With r2SCAN, we obtain for tetragonal V₅W₂Al in I4/mmm, #139 a reflectance (450 nm) of 53 %, a reflectance (550 nm) of 52 %, a reflectance (633 nm) of 57 % and a reflectance (650 nm) of 59 %.
With r2SCAN, we obtain for monoclinic Ag₂Au₃Ga₂ in C2/m, #12 an interband ε2 (3 eV) of 7.2 and an interband ε2 (5 eV) of 4.5.
With r2SCAN, we obtain for TaNbO5 in Cc a formation energy of -2.94 eV per atom.
Calculations on triclinic Sr₂CoOsO₆ in P1̄, #2 with r2SCAN+U yield an electrons per atom (filled shells, Co 3d) of 7.1, a band centre from the Fermi level (filled shells, Co 3d) of -3.59 eV, an electrons per atom (filled shells, Os 5d) of 5.1, a band centre from the Fermi level (filled shells, Os 5d) of -5.45 eV, an electrons per atom (filled shells, O 2p) of 5.1 and a band centre from the Fermi level (filled shells, O 2p) of -3.79 eV.
Calculations on cubic MgAlF₆ in Fm3̄m, #225 with r2SCAN yield a states at the Fermi level per eV per atom of its element (Al 3p) of 0.005 and a states at the Fermi level per eV per atom of its element (F 2p) of 0.82.
Calculations on orthorhombic CaPdZn₃ in Cmcm, #63 with r2SCAN yield a colour CIELAB (L*) of 90, a colour CIELAB (a*) of -1, a colour CIELAB (b*) of 7 and a colour CIELAB (C*) of 7.
Calculations on orthorhombic Ca₄Au₃In in Pmm2, #25 with r2SCAN yield an interband ε2 (3 eV) of 6.3 and an interband ε2 (5 eV) of 4.8.
Calculations on tetragonal RbNa₃Li₁₂Si₄O₁₆ in I4/m, #87 with r2SCAN yield an electron effective mass of 0.56 electron masses.